First-principles data

Q: What does HSE06 hybrid DFT give for S1 Sc4 Se4 Te1 [#12] (remark: doubtful: it includes the strain energy of another functional's geometry)?
A: The enthalpy of mixing ΔH_mix from the Immm end members Sc2Se2Te and Sc2Se2S is 27.98 meV atom⁻¹.